{"formula": "hexagonal SrCaAs2", "sg": "P-62m", "xc": "r2SCAN+rVV10", "reflectance at 450 nm [%]": 33, "reflectance at 550 nm [%]": 37, "reflectance at 633 nm [%]": 37, "reflectance at 650 nm [%]": 36}
{"formula": "CoS2", "sg": "Pnnm", "xc": "r²SCAN", "reflectance at 450 nm [%]": 39, "reflectance at 550 nm [%]": 38, "reflectance at 633 nm [%]": 34, "reflectance at 650 nm [%]": 33}